Calculated properties

At the r2SCAN meta-GGA level, ZrAgZn$_{11}$ (C2/m) shows an elastic stiffness constant C$_{11}$ of 157 GPa, an elastic stiffness constant C$_{12}$ of 72.6 GPa, an elastic stiffness constant C$_{13}$ of 75.3 GPa, an elastic stiffness constant C$_{22}$ of 181 GPa, an elastic stiffness constant C$_{23}$ of 79.7 GPa and an elastic stiffness constant C$_{33}$ of 175 GPa. At the r2SCAN meta-GGA level, Mg$_6$PdAg$_2$ (P$\bar{3}$m1) shows an elastic stiffness constant C$_{11}$ of 115 GPa, an elastic stiffness constant C$_{12}$ of 44.2 GPa, an elastic stiffness constant C$_{13}$ of 24.6 GPa, an elastic stiffness constant C$_{33}$ of 126 GPa, an elastic stiffness constant C$_{44}$ of 23.9 GPa and an elastic stiffness constant C$_{14}$ of -16.4 GPa.